Computed values

With r2SCAN+rVV10, we obtain for the reaction [C2H3O2]* + HfCl4 → Cl* + [C2H3O2]HfCl3 at a full inhibitor layer of acetic acid (bound by AcOH + OH* → C2H3O2* + H2O; 0.7 per nm²) on methylated amorphous SiO2 (a model of SiOCH), with 2.8 Si-CH3 and 1.4 OH per nm² (1.45 nm² cell) (remark: one patch of a glass that a learned potential made; the slab may have a lower form) a transition-state Bader charge of the reacting Si atom of 3.29 e, a transition-state Bader charge of the reacting O atom of -1.28 e, a transition-state Bader charge of the reacting Hf atom of 2.49 e and a transition-state Bader charge of the reacting Cl atom of -0.76 e.

Calculations on the reaction N-H* + N-SiH2(NEt2)* → (N)2SiH2* + HNEt2 (later ligand exchange; following N-H* + SiH2(NEt2)2 → N-SiH2(NEt2)* + HNEt2; the grafted Si is bonded to one NH of the surface) on β-Si3N4(0001) bearing 6.0 NH2 groups and 6.0 NH groups per nm² (periodic surface cell, 1.50 nm²) with r2SCAN+rVV10 yield a transition-state Bader charge of the reacting Si atom of 3.06 e.